Computed values

compound & symmetry & theory & excess of the least direct gap over the band gap by DD-r2SCANH [eV] \\
\hline
B2 KCl & Pm-3m & DD-r2SCANH & 0.25 \\
LiO$_{4}$VZn & No. 148 & DD-r2SCANH with spin-orbit coupling & 0.05 \\
CuScSe$_{2}$ & No. 156 & DD-r2SCANH with spin-orbit coupling & 0.59 \\
Sr3Sc2O5Cl2 & I4/mmm & DD-r2SCANH with spin-orbit coupling & 0.27 \\
CaLi$_{2}$O$_{2}$ & No. 164 & DD-r2SCANH & 0.42 \\
F$_{6}$PdRb$_{2}$ & No. 225 & DD-r2SCANH with spin-orbit coupling & 0.00 \\
CdGeI & No. 164 & DD-r2SCANH with spin-orbit coupling & 0.00 \\
Tl8Si3Te3Se7 & P1 & DD-r2SCANH with spin-orbit coupling & 0.07 \\